GdGaO3 (Pnma)
functional: HSE06
Λ_50 at room temperature (phonon BTE, HSE06): 55.5 nm
HSE06-BTE ratio of four-phonon to total scattering for heat-conducting modes at room temperature: 6.0 %

Cu₃Ba₂O₅ (No. 65)
functional: HSE06
Λ_50 at room temperature (phonon BTE, HSE06): 18.4 nm
HSE06-BTE ratio of four-phonon to total scattering for heat-conducting modes at room temperature: 6.8 %
bulk-normalised phonon thermal conductivity κ_ph/κ_ph,bulk at grain size d = 50 nm and T = 300 K (HSE06): 63.4 %

BaMnTeO6 (P312)
functional: HSE06
Λ_50 at room temperature (phonon BTE, HSE06): 24.5 nm
HSE06-BTE ratio of four-phonon to total scattering for heat-conducting modes at room temperature: 5.7 %

V₂CuO₆ (No. 2)
functional: HSE06
Λ_50 at room temperature (phonon BTE, HSE06): 4.8 nm
HSE06-BTE ratio of four-phonon to total scattering for heat-conducting modes at room temperature: 22.6 %
HSE06 gain in phonon thermal conductivity at room temperature on removing isotope scattering: 0.2 %

WMnMg₂O₆ (No. 146)
functional: HSE06
Λ_50 at room temperature (phonon BTE, HSE06): 41.1 nm
HSE06-BTE ratio of four-phonon to total scattering for heat-conducting modes at room temperature: 6.5 %

β′-NiLiPO₄
functional: HSE06
Λ_50 at room temperature (phonon BTE, HSE06): 25.6 nm
HSE06-BTE ratio of four-phonon to total scattering for heat-conducting modes at room temperature: 6.6 %

brownmillerite AlFeCa₂O₅
functional: HSE06
Λ_50 at room temperature (phonon BTE, HSE06): 3.9 nm
HSE06-BTE ratio of four-phonon to total scattering for heat-conducting modes at room temperature: 15.2 %

rock-salt NiO
functional: HSE06
Λ_50 at room temperature (phonon BTE, HSE06): 165.3 nm
HSE06-BTE ratio of four-phonon to total scattering for heat-conducting modes at room temperature: 10.0 %

SnIn₂Se (No. 122)
functional: HSE06
Λ_50 at room temperature (phonon BTE, HSE06): 86.9 nm
HSE06-BTE ratio of four-phonon to total scattering for heat-conducting modes at room temperature: 15.0 %

LiFeGe2O6 (C2/c)
functional: HSE06
Λ_50 at room temperature (phonon BTE, HSE06): 25.8 nm
HSE06-BTE ratio of four-phonon to total scattering for heat-conducting modes at room temperature: 5.3 %

CaV4O10 (Pmm2)
functional: HSE06
Λ_50 at room temperature (phonon BTE, HSE06): 13.4 nm
HSE06-BTE ratio of four-phonon to total scattering for heat-conducting modes at room temperature: 16.8 %

Ni₂CuSeO₆ (No. 1)
functional: HSE06
Λ_50 at room temperature (phonon BTE, HSE06): 39.5 nm
HSE06-BTE ratio of four-phonon to total scattering for heat-conducting modes at room temperature: 6.0 %

Ga₂FeO₄ (No. 74)
functional: HSE06
Λ_50 at room temperature (phonon BTE, HSE06): 118.6 nm
HSE06-BTE ratio of four-phonon to total scattering for heat-conducting modes at room temperature: 3.6 %

NbFeO₄ (No. 12)
functional: HSE06
Λ_50 at room temperature (phonon BTE, HSE06): 46.0 nm
HSE06-BTE ratio of four-phonon to total scattering for heat-conducting modes at room temperature: 6.3 %
bulk-normalised phonon thermal conductivity κ_ph/κ_ph,bulk at grain size d = 50 nm and T = 300 K (HSE06): 53.3 %

CoSnB₂O₆ (No. 148)
functional: HSE06
Λ_50 at room temperature (phonon BTE, HSE06): 51.5 nm
HSE06-BTE ratio of four-phonon to total scattering for heat-conducting modes at room temperature: 4.0 %

SnAu₃P₇ (No. 11)
functional: HSE06
Λ_50 at room temperature (phonon BTE, HSE06): 45.9 nm
HSE06-BTE ratio of four-phonon to total scattering for heat-conducting modes at room temperature: 11.3 %

ordered HgSe₀.₂₅S₀.₇₅ (No. 160)
functional: HSE06
Λ_50 at room temperature (phonon BTE, HSE06): 40.9 nm
relative weight of four-phonon processes in the scattering of heat-conducting phonons at room temperature with the HSE06 hybrid functional: 48.7 %

La2TiO5 (Pnma)
functional: HSE06
Λ_50 at room temperature (phonon BTE, HSE06): 19.7 nm
HSE06-BTE ratio of four-phonon to total scattering for heat-conducting modes at room temperature: 10.2 %
HSE06 gain in phonon thermal conductivity at room temperature on removing isotope scattering: 0.2 %

SnLa₂Se (No. 141)
functional: HSE06
Λ_50 at room temperature (phonon BTE, HSE06): 42.5 nm
HSE06-BTE ratio of four-phonon to total scattering for heat-conducting modes at room temperature: 15.3 %

MoLuO₄ (No. 15)
functional: HSE06
Λ_50 at room temperature (phonon BTE, HSE06): 31.9 nm
HSE06-BTE ratio of four-phonon to total scattering for heat-conducting modes at room temperature: 5.2 %

Ni₂LiO₄ (No. 74)
functional: HSE06
Λ_50 at room temperature (phonon BTE, HSE06): 94.3 nm
HSE06-BTE ratio of four-phonon to total scattering for heat-conducting modes at room temperature: 1.9 %

Fe₄CoZnO₈ (No. 216)
functional: HSE06
Λ_50 at room temperature (phonon BTE, HSE06): 147.8 nm
HSE06-BTE ratio of four-phonon to total scattering for heat-conducting modes at room temperature: 4.7 %

Nb₂Mn₂Zn₂O₉ (No. 165)
functional: HSE06
Λ_50 at room temperature (phonon BTE, HSE06): 9.1 nm
HSE06-BTE ratio of four-phonon to total scattering for heat-conducting modes at room temperature: 21.3 %
bulk-normalised phonon thermal conductivity κ_ph/κ_ph,bulk at grain size d = 50 nm and T = 300 K (HSE06): 84 %

CoLaPO (No. 129)
functional: HSE06
Λ_50 at room temperature (phonon BTE, HSE06): 48.7 nm
HSE06-BTE ratio of four-phonon to total scattering for heat-conducting modes at room temperature: 5.8 %

Cu3MgV4O14 (P1)
functional: HSE06
Λ_50 at room temperature (phonon BTE, HSE06): 13.1 nm
HSE06-BTE ratio of four-phonon to total scattering for heat-conducting modes at room temperature: 28.2 %

NbFeCa₂O₆ (No. 14)
functional: HSE06
Λ_50 at room temperature (phonon BTE, HSE06): 21.6 nm
HSE06-BTE ratio of four-phonon to total scattering for heat-conducting modes at room temperature: 8.4 %

MnAs₂O₆ (No. 162)
functional: HSE06
Λ_50 at room temperature (phonon BTE, HSE06): 32.6 nm
HSE06-BTE ratio of four-phonon to total scattering for heat-conducting modes at room temperature: 7.6 %

orthorhombic CrVO4 (Cmcm)
functional: HSE06
Λ_50 at room temperature (phonon BTE, HSE06): 74.7 nm
HSE06-BTE ratio of four-phonon to total scattering for heat-conducting modes at room temperature: 3.2 %
bulk-normalised phonon thermal conductivity κ_ph/κ_ph,bulk at grain size d = 50 nm and T = 300 K (HSE06): 42.2 %

GaY₃Te₂ (No. 71)
functional: HSE06
Λ_50 at room temperature (phonon BTE, HSE06): 29.5 nm
HSE06-BTE ratio of four-phonon to total scattering for heat-conducting modes at room temperature: 11.2 %

BaSi₂B₂O₈ (No. 62)
functional: HSE06
Λ_50 at room temperature (phonon BTE, HSE06): 30.5 nm
HSE06-BTE ratio of four-phonon to total scattering for heat-conducting modes at room temperature: 7.3 %

Ho3OsO7 (C2221)
functional: HSE06
Λ_50 at room temperature (phonon BTE, HSE06): 27.9 nm
HSE06-BTE ratio of four-phonon to total scattering for heat-conducting modes at room temperature: 22.6 %